one-shot HSE06 on r2SCAN+rVV10 orbitals and geometries gives a freestanding (112)-oriented tetragonal ZrO2 (P42/nmc) thin film with a thickness of 8 cation layers (indexed with a = 3.6 Å, b = 3.6 Å, c = 5.2 Å, clean slab biaxially strained by +1.5%) (remark: not checked against measurements; it may have no barrier to the lower form; only metastable) a specific surface energy (mean of both faces, relative to the equally strained crystal) of 1.54 J m⁻² and an E − E_bulk(monoclinic P21/c, unstrained) of 571.1 meV per cation. r2SCAN+rVV10 gives a vacuum-separated HfO2 (100) slab containing 6 cation planes and constructed from the non-centrosymmetric orthorhombic structure (space group Pca2_1) (c-axis polarization, 2 HCl added to each side of the slab, in-plane cell area 25 Å²) (remark: not checked against measurements) a specific surface energy (mean of both faces, relative to the crystal and free HCl at 0 K) of 0.02 J m⁻², an energy with respect to the bulk monoclinic (P21/c) phase and isolated HCl at 0 K of 49.6 meV per cation, a bulk energy of the parent phase with respect to monoclinic P21/c bulk of 44.8 meV per cation and an integral adsorption energy per HCl, starting from the uncovered film (negative for exothermic uptake) of -1.552 eV. r2SCAN on r2SCAN+rVV10 geometries predicts that a free-standing (100) slab of antipolar orthorhombic (Pbca) Hf0.5Zr0.5O2 with 6 cation layers (orientation referred to a 10.0 Å × 5.2 Å × 5.1 Å cell, cation planes alternately Hf and Zr, 1 surface O replaced 1:1 with NH per 27 Å² on each face) (remark: not checked against measurements) has a specific surface energy (mean of both faces, relative to the crystal and free NH3 and H2O at 0 K) of 2.69 J m⁻², an energy measured from bulk monoclinic (P21/c) and reservoirs of free NH3 and H2O at 0 K of 782.5 meV per cation, a bulk energy of the parent phase with respect to monoclinic P21/c bulk of 40.9 meV per cation and a ΔE_rxn of the bare slab with NH3, evolving H2O, per O exchanged for NH (negative if exothermic) of 1.163 eV. PBEsol on r2SCAN+rVV10 geometries gives a theta-Al2O3 (100) slab model (space group C2/m, 6 cation layers, no substrate) (2 H2O adsorbed per side per 33 Å², (2×1) surface unit cell, indices of the 11.8 × 2.9 × 5.6 Å bulk cell) (remark: the same calculation in r2SCAN+rVV10 missed its lab check) a specific surface energy (mean of both faces, relative to the crystal and free H2O at 0 K) of -0.02 J m⁻² and an integral adsorption energy per H2O, starting from the uncovered film (negative for exothermic uptake) of -0.765 eV. LDA on r2SCAN+rVV10 geometries gives a free-standing rutile (P42/mnm) TiO2(100) slab with 6 cation layers (2×2 slab model with a 54 Å² cross section, 3 NH3 added to each of its two faces) (remark: not checked against measurements) a specific surface energy (mean of both faces, relative to the crystal and free NH3 at 0 K) of -0.18 J m⁻² and an integral adsorption energy per NH3, starting from the uncovered film (negative for exothermic uptake) of -1.407 eV. RPBE//rev-vdW-DF2 predicts that the (211) face of tetragonal niobium trialuminide (NbAl3) (#139) (outer planes as cut: Nb/Al/Al/Al at depths of 0.0/0.4/0.8/1.3 Å, axes: 3.8 × 3.8 × 8.6 Å) (remark: not checked against measurements) has a specific surface energy (at mid-range chemical potentials) of 2.32 J m⁻².